Computed values

- Y3Mg4Rh4 (space group Immm): r²SCAN plasma frequency 3.45 eV, rms band velocity at the Fermi level 4.95 ×10⁵ m/s, figure of merit ρ_0λ 22.0 ×10⁻¹⁶ Ω m², min. plasma freq. 3.13 eV, ħω_p (max) 3.85 eV, resistivity scaling figure of merit ρλ for the best axis 18.0 ×10⁻¹⁶ Ω m²
- Rb2CuVSe4 (space group Fddd): r²SCAN+rVV10 shifted to the HSE06 gap refractive index n_a at 589 nm 3.15, n_b(589 nm) 2.84, refractive index n_c at 589 nm 2.65
- SrAuSn (space group P-6m2): r²SCAN volume-normalised absorption cross-section of a small spherical particle in water over 400–700 nm 24 μm²/μm³, volume-normalised absorption cross-section of a small spherical particle in water over 700–1350 nm 6.6 μm²/μm³
- MgHfN2 (space group I41/amd): r²SCAN E_above_hull 0.0 meV atom⁻¹, cohesive energy per atom 6.09 eV atom⁻¹, density 8.59 g/cc, formation energy with SOC -1.678 eV atom⁻¹
- KSrAs (space group Pnma): r²SCAN+rVV10 formation enthalpy -1.0 eV atom⁻¹
- SrFe2O4 (space group P2_1/c): r²SCAN+U shifted to the HSE06 gap refractive index for 589 nm light polarised at an angle of 12° to the a-axis 1.99, n_b(589 nm) 2.00, refractive index at 589 nm at 53° to the c axis 2.00
- YRh5As2 (space group Immm): r²SCAN interband imaginary permittivity ε″ at 3 eV 13, interband imaginary permittivity ε″ at 5 eV 7.8
- LaZnBiO (space group P4/nmm): r²SCAN elastic tensor component C11 139 GPa, elastic tensor component C12 30.9 GPa, elastic tensor component C13 37.8 GPa, elastic tensor component C33 76.9 GPa, elastic tensor component C44 4.6 GPa, elastic tensor component C66 32.8 GPa
- Eu2Sc2Ge2O (space group I4/mmm): r²SCAN plasma frequency 1.17 eV, rms band velocity at the Fermi level 2.67 ×10⁵ m/s, figure of merit ρ_0λ 105 ×10⁻¹⁶ Ω m², min. plasma freq. 0.95 eV, ħω_p (max) 1.26 eV, resistivity scaling figure of merit ρλ for the best axis 93.8 ×10⁻¹⁶ Ω m²
- Sc3Pt2Au (space group P4/mmm): r²SCAN R at λ = 450 nm 16 %, R at λ = 550 nm 46 %, R at λ = 633 nm 61 %, R at λ = 650 nm 63 %
- InNbO4 (space group C2/m): r²SCAN mean net atomic charge of In from Bader analysis 2.03 e, mean net atomic charge of Nb from Bader analysis 2.86 e, mean net atomic charge of O from Bader analysis -1.22 e
- Mg2CdPuO6 (space group R3): r²SCAN+U O 2p PDOS per atom integrated over occupied states 4.9, centroid of the occupied O 2p PDOS (E_VBM = 0) -2.59 eV
- W2SiP (space group P4mm): r²SCAN plasma frequency 5.09 eV, rms band velocity at the Fermi level 7.14 ×10⁵ m/s, figure of merit ρ_0λ 13.9 ×10⁻¹⁶ Ω m², min. plasma freq. 4.99 eV, ħω_p (max) 5.30 eV, resistivity scaling figure of merit ρλ for the best axis 13.5 ×10⁻¹⁶ Ω m²
- CuFe2I6Br2 (space group P-1): r²SCAN+U+rVV10 E_above_hull 172 meV atom⁻¹, density 4.41 g/cc, formation energy with SOC -0.240 eV atom⁻¹
- KBrO2F2 (space group Cmcm): HSE calculated smallest direct gap 5.98 eV, calculated fundamental gap including spin–orbit effects 5.96 eV
- TmNbO4 (space group C2/c): r²SCAN bulk modulus B_0 164 GPa